First-principles data

| crystal | system | functional | remark | result |
|---|---|---|---|---|
| Ru(CH3CH(CH2)CH3)F4* → Ru(CH3C(CH2)CH3)F4* + H* on the Al/Ru-terminated RuAl(110) surface | - | optB88-vdW//rev-vdW-DF2 | the same calculation in rev-vdW-DF2 missed its lab check | activation energy (Ea) relative to the adsorbed reactant state 0.77 eV |
| gallium zinc oxide (amorphous, 2 Ga per 1 Zn) | O atom (bonded to 2 Ga and 1 Zn; 3.32 Å from the defect) at an O vacancy (charge +2; the missing O was bonded to 2 Ga and 2 Zn; nearest metals Ga at 2.1 Å, Ga at 2.3 Å, Zn at 2.4 Å, Zn at 2.7 Å and Ga at 3.6 Å) | LAK on r2SCAN geometries | such values missed their lab check; a learned potential made the glass | NQCC C_Q for ¹⁷O 4.24 MHz |